DFT results

As2La2SSc4 (Cm, #8), under biaxial strain of -0.8% in the (001) plane
functional: DFT (PBEsol)
electronic DOS in a window of about ±0.2 eV centered on the Fermi energy: 0.952 states/eV per atom
energy relative to the unstrained structure: 1.018 meV per atom
mean biaxial stress (tension positive): -0.900 GPa

AlCo2Ir2Ti2Zn (P-4m2, #115)
functional: MS0
total magnetic moment per atom: 0.1 Bohr magnetons per atom

WO3 (P4/nmm), +6.75% shear strain between [100] and [001]
functional: r2SCAN meta-GGA
remark: doubtful
directionally averaged hole effective mass (harmonic mean): 1.616 m_0

YAgCuCd intermetallic (F-43m, #216)
functional: rSCAN
V/N: 19 Å³ per atom